HISS run on O interstitial near the amorphous Al2O3/amorphous InGa3Zn2O8 interface, 0.9 Å into the amorphous InGa3Zn2O8 from interface 2, bonded to 1 Al + 1 Ga + 1 O at charge +2, bonded to 1 Ga + 1 In + 1 Zn at charge -2 (remark: one site in one model; the same calculation in HSE06 missed its lab check) finished: (+2/0) charge transition level above the VBM of amorphous InGa3Zn2O8 = 1.28 eV
DFT (r2SCAN) run on V_O–2F complex near the interface of a-HfO2 on a-InGa3Zn2O8, 0.1 Å into the a-HfO2 from interface 2 (remark: one site in one model; a metastable level in HSE06; the glass itself may hold the carrier; includes a wider rearrangement of the stack; the same calculation in HSE06 missed its lab check) finished: (+1/0) charge transition level above the VBM of amorphous InGa3Zn2O8 = 0.26 eV